Computed values

At the DFT-LDA level, a sheet of HfSe2 (+0.8% biaxial strain in its plane) shows a conduction band minimum below the vacuum level of 5.22 eV. According to GGA-PBE, a two-dimensional structure of ordered InSe0.5S0.5 (remark: doubtful) has a conduction band minimum below the vacuum level of 3.82 eV.